Crystal & Symmetry & System & Theory & VBM depth below vacuum [eV] & observed \\
\hline
h-gallium telluride & - & two-dimensional crystal, 1 layer & PBE+D4 & 5.32 & GaTe (C2/m): ionisation energy 4.95 eV \\
(11-20) ZnCdSe$_2$ surface & R3m & 4.1 Å film & GGA-PBEsol & 5.78 & - \\